Simulation summary

orthorhombic PtSi, neutral V(Pt), supercell size: 32 atoms, chemical potential limit: Si-rich / PET-OMat-S (machine-learned potential) / formation energy E_f 0.53 eV
monoclinic W3MoSe4Te4 (space group Pm), neutral Mo(W) (next to 2 Se, 4 Te and 2 W), 24-atom supercell, elemental reference states / r²SCAN+rVV10 / formation energy E_f -0.51 eV
W3MoSe5Te3 (space group P3m1), neutral Se-on-Te antisite (site 2 of 3), 36-atom cell, from the pure elements / MACE-MPA-0 (machine-learned potential) (remark: doubtful: it includes the strain energy of another functional's geometry) / formation energy E_f -0.91 eV
InGaAl4N6 (space group Cm), neutral N vacancy (site 5 of 6), 36-atom cell, from the pure elements / r²SCAN+rVV10 (remark: doubtful: it includes the strain energy of another functional's geometry) / formation energy E_f 3.79 eV